DFT-PBE gives a neutral Pt antisite on the Si site (Pt_{Si}) in PtPdSi (I-4m2) (24-atom supercell, elemental reference states) (remark: doubtful: it includes the strain energy of another functional's geometry) an E_form of 3.50 eV.

PBE+D3(BJ) gives the neutral H interstitial (H_{i}) in TiPtSSe3 (P3m1) (24-atom supercell, elemental reference states) an E_form of 0.49 eV.

DFT-PBE predicts that a neutral Fe vacancy in β-FeB (Pnma) (32-atom cell, Fe-rich) has an E_form of 1.61 eV.

SCAN gives a neutral Se antisite on the Sn site (Se_{Sn}) (next to 4 S and 2 Se) in Zr2Sn2S5Se3 (Cm) (24-atom supercell, elemental reference states) (remark: doubtful: it includes the strain energy of another functional's geometry) an E_form of 1.89 eV.

DFT (LDA) predicts that a neutral Si antisite on the W site (Si_{W}) (next to 2 Ge and 8 Si) in ordered WGe0.75Si1.25 (Amm2) (24-atom supercell, elemental reference states) (remark: doubtful: it includes the strain energy of another functional's geometry) has an E_form of 4.17 eV.

MACE-MPA-0 (machine-learned potential) predicts that a neutral W vacancy defect (Vac_{W}) (site 2 of 2) in ordered W0.75Mo0.25Si2 (P2/m) (24-atom supercell, elemental reference states) has an E_form of 2.98 eV.

DFT-PBEsol predicts that a neutral Ni vacancy defect (Vac_{Ni}) in PtNiSi2 (Pmc2_1) (32-atom supercell, elemental reference states) has an E_form of 1.87 eV.

DFT-PBEsol predicts that a neutral Pb vacancy defect (Vac_{Pb}) (site 1 of 4) in Pb4SnSe4Te (Cm) (30-atom supercell, elemental reference states) has an E_form of 1.66 eV.

DFT (LDA) predicts that a neutral Sn vacancy defect (Vac_{Sn}) (next to 4 Ge) in ordered Sn0.5Ge0.5 (P-3m1) (32-atom cell, Ge-rich growth conditions) (remark: doubtful: it includes the strain energy of another functional's geometry) has an E_form of 2.78 eV.

DFT-PBE gives a neutral Zn vacancy (site 2 of 4) in MgZn2S3 (Cm) (36-atom cell, from the pure elements) an E_form of 4.33 eV.

DFT (r2SCAN) gives a neutral H interstitial in YScInN3 (Imm2) (30-atom cell, from the pure elements) an E_form of 1.64 eV.

DFT (r2SCAN) predicts that a neutral W vacancy defect (Vac_{W}) (next to 6 S) in WSTe (P-6m2) (36-atom supercell, elemental reference states) (remark: doubtful: it includes the strain energy of another functional's geometry) has an E_form of 5.01 eV.

PET-MAD-S 1.6 (machine-learned potential) predicts that a neutral Si vacancy defect (Vac_{Si}) (site 8 of 9) in Si3C (P3m1) (36-atom cell, C-rich growth conditions) has an E_form of -0.04 eV.

DFT (LDA) gives a neutral Li vacancy defect (Vac_{Li}) (next to 4 As and 4 Li) in Li3As (Fm-3m) (64-atom cell, Li-rich growth conditions) (remark: doubtful: it includes the strain energy of another functional's geometry) an E_form of 0.70 eV.

r2SCAN+rVV10 gives a neutral O vacancy defect (Vac_{O}) (site 3 of 3) in CrO3 (Ama2) (32-atom cell, O-rich growth conditions) (remark: doubtful) an E_form of 2.24 eV.

MACE-MPA-0 (machine-learned potential) gives a neutral Se antisite on the Te site (Se_{Te}) (site 1 of 2) in Cd5S2SeTe2 (Cm) (30-atom supercell, elemental reference states) an E_form of -0.40 eV.

PET-MAD-S 1.6 (machine-learned potential) predicts that a neutral As vacancy defect (Vac_{As}) in pyrite-type NiAs2 (Pa-3) (24-atom cell, As-rich growth conditions) has an E_form of 2.14 eV.

DFT (r2SCAN) gives the neutral He interstitial (He_{i}) in Na2NBr (P-6m2) (32-atom supercell, elemental reference states) (remark: doubtful: it includes the strain energy of another functional's geometry) an E_form of 0.29 eV.

DFT (r2SCAN) gives a neutral Sb vacancy defect (Vac_{Sb}) in BSbO4 (I-4) (24-atom supercell, elemental reference states) an E_form of 10.82 eV.

SevenNet-l3i5+D3(BJ) (machine-learned potential) gives a neutral Al vacancy defect (Vac_{Al}) (site 1 of 2) in Sc2InAl2N5 (R3m) (40-atom supercell, elemental reference states) an E_form of 6.96 eV.

PET-OMAD-S (machine-learned potential) predicts that a neutral Si vacancy defect (Vac_{Si}) (site 1 of 3) in Sn2CSi5 (Cmm2) (32-atom supercell, elemental reference states) has an E_form of 0.95 eV.

PET-OMat-S (machine-learned potential) predicts that the neutral Cu interstitial (Cu_{i}) in cubic spinel ZnIn2O4 (28-atom supercell, elemental reference states) has an E_form of 2.65 eV.

DFT-PBE predicts that a neutral K vacancy defect (Vac_{K}) in antifluorite K2O (48-atom cell, K-rich growth conditions) (remark: doubtful: it includes the strain energy of another functional's geometry) has an E_form of 1.45 eV.

DFT-PBE predicts that neutral interstitial C (C_{i}) in HfZrCN (Pmn2_1) (32-atom supercell, elemental reference states) has an E_form of 2.98 eV.

PET-OMat-S (machine-learned potential) predicts that a neutral Sb vacancy defect (Vac_{Sb}) in marcasite-type RuSb2 (24-atom cell, Sb-rich growth conditions) has an E_form of 3.03 eV.

DFT (r2SCAN) gives the neutral H interstitial (H_{i}) in AlBN2 (P3m1) (-1% biaxial (0001) strain, 36-atom supercell, elemental reference states) (remark: doubtful: it includes the strain energy of another functional's geometry) an E_form of 2.07 eV.

PBE+D3(BJ) predicts that a neutral W vacancy (site 2 of 3) in W3MoS8 (Pmm2) (24-atom cell, from the pure elements) has an E_form of 6.44 eV.

PET-OMAD-S (machine-learned potential) gives a neutral W-on-Mo antisite in W2MoC3 (P-6m2) (24-atom cell, from the pure elements) an E_form of -0.04 eV.

MACE-MPA-0 (machine-learned potential) predicts that a neutral Al vacancy defect (Vac_{Al}) (site 4 of 4) in ordered AlAs0.25Sb0.75 (Cm) (32-atom supercell, elemental reference states) has an E_form of 1.57 eV.

PW91 gives neutral interstitial Si (Si_{i}) in low cristobalite (SiO2) (24-atom cell, Si-rich growth conditions) (remark: doubtful: it includes the strain energy of another functional's geometry) an E_form of 4.84 eV.

SCAN gives a neutral Nb antisite on the Ta site (Nb_{Ta}) in MgTaNbO6 (P4_2nm) (36-atom supercell, elemental reference states) (remark: doubtful: it includes the strain energy of another functional's geometry) an E_form of 0.25 eV.

MACE-MPA-0 (machine-learned potential) gives a neutral Ge antisite on the Si site (Ge_{Si}) (site 4 of 5) in ordered TiGe0.25Si1.75 (C2) (24-atom supercell, elemental reference states) an E_form of 0.37 eV.